Calculated properties

hexagonal MoSSe in P6̄m2 by SevenNet-l3i5+D3(BJ) (machine-learned potential) => volume per atom 18 Å3/atom
rhombohedral TiSiC₂ in R3m, -1% isotropic strain within the (0001) plane by DFT-PBEsol => volume per atom 11 Å3/atom
rhombohedral Al₂CTe in R3m by DFT-PBEsol (remark: without LO-TO splitting) => highest phonon wavenumber at q = 0 (without LO–TO splitting) 686 1/cm
orthorhombic CoRu₃Si₈ in Cmmm by DFT-PBEsol (remark: doubtful: it includes the strain energy of another functional's geometry) => ΔEf -0.4 eV atom⁻¹
Hg2AsCl in R3m by PBE+D3(BJ) => mass density 6.989 g/cm^3, mean NN distance 2.637 Å, lattice parameter a 4.482 Å, c 20.96 Å, mean distance d_avg of the 4 nearest atoms from the Cl site 2.916 Å
tetragonal Sr₂RuSnO₆ in I4/m by MACE-MPA-0 (machine-learned potential) (remark: without LO-TO splitting) => highest phonon wavenumber at q = 0 (without LO–TO splitting) 681 1/cm
orthorhombic MnCo₆ in Cmcm by SevenNet-l3i5 (machine-learned potential) => ΔEf 0.1 eV atom⁻¹
tetragonal Zr₂Ni in I4/mcm by DFT-PBEsol (remark: without LO-TO splitting) => highest phonon wavenumber at q = 0 (without LO–TO splitting) 225 1/cm